DFT results

| formula | theory | d$_{TS}$(Ru-N), breaking bond [Å] | magnitude of the TS imaginary frequency with the slab atoms held fixed [cm⁻¹] | net Bader charge on the adsorbate in the activated complex [e] | ΔZPE‡ (forward) [eV] |
|---|---|---|---|---|---|
| dissociation of adsorbed Ru(CH$_{3}$NC(CH$_{2}$)NCH$_{3}$) into Ru* and CH$_{3}$NC(CH$_{2}$)NCH$_{3}$* on Ru(10$\bar{1}$1) | rev-vdW-DF2 | 2.61 | 251 | -0.80 | -0.04 |